{"formula": "triclinic C10H5Cl2NO2", "sg": "P-1", "xc": "r²SCAN+rVV10", "E_hull [meV atom⁻¹]": 262, "cohesive energy per atom [eV per atom]": 5.32, "theoretical density [g/cm^3]": 1.82}
{"formula": "anatase-type zirconia", "xc": "hybrid DFT (HSE06)", "theoretical energy band gap [eV]": 5.55, "experimental value": "ZrO2 (phase not stated): band gap 5.8 eV (indirect)"}
{"formula": "orthorhombic Pt2GeSi", "sg": "Pmc21", "xc": "DFT (r2SCAN)", "interband imaginary permittivity ε″ at 3 eV": 18, "interband imaginary permittivity ε″ at 5 eV": 11}
{"formula": "monoclinic Y8C3Te2", "sg": "C2/m", "xc": "DFT (r2SCAN)", "DOS(EF) (with SOC) [per eV per atom]": 0.57}